Ir8Te9S3 (space group P1)
functional: TPSSh
theoretical band gap: 0.4 eV

monoclinic SrRhBi (space group P2<sub>1</sub>/m), (010) surface, film thickness 4.5 Å
functional: HSEsol
theoretical band gap: 0.0 eV

tetragonal Pd<sub>7</sub>AlGe<sub>2</sub> (space group I4/mmm)
functional: HISS
theoretical band gap: 0.0 eV

rhombohedral GaAl<sub>4</sub>P<sub>2</sub>As<sub>3</sub> (space group R3m), (11-20) surface, film thickness 4.0 Å
functional: LDA
theoretical band gap: 1.9 eV